Calculated properties

amorphous gallium-zinc oxide (1:2 Ga:Zn), O atom (bonded to 2 Ga and 1 Zn; 2.67 Å from the defect) at an O vacancy with one H 3.8 Å away (charge -1; as H on metal; the missing O was bonded to 2 Ga and 1 Zn; the metals nearest to the vacant site are Zn at 1.7 Å, Ga at 1.8 Å, Zn at 2.1 Å, Zn at 2.4 Å and Zn at 2.8 Å) by LAK on r2SCAN geometries (remark: such values missed their lab check; a learned potential made the glass; metals trap two of the electrons, and in HSE06 such forms are almost never as stable as charge +1) → quadrupole coupling C_Q of ¹⁷O 3.88 MHz
amorphous 5:1:3 indium-gallium-zinc oxide, O atom (of a hydroxyl; neighbours In at 2.19 Å (which has 6 O), In at 2.32 Å (5 O), In at 2.41 Å (6 O); H at 0.985 Å; 0.98 Å from the defect) at two interstitial H from a split H2 (charge 0; as one H on metal and a hydroxyl; the metals nearest to either H are Zn at 1.7 Å, Zn at 2.0 Å, In at 2.5 Å, In at 2.6 Å and In at 2.6 Å) by r²SCAN (remark: such values missed their lab check; a learned potential made the glass) → quadrupole coupling C_Q of ¹⁷O -4.88 MHz, field-gradient asymmetry η 0.38